compound  symmetry  functional  shear modulus [GPa]  modulus of elasticity in tension [GPa]  lateral contraction ratio ν  mass density [g cm⁻³]  bulk modulus (K) [GPa]  A^U
MnAlIrO6  P-31c  r2SCAN+U  106  261  0.23  7.16  160  0.53
MgZrZn10  Pmmm  r²SCAN  54.8  138  0.26  6.82  94.5  0.26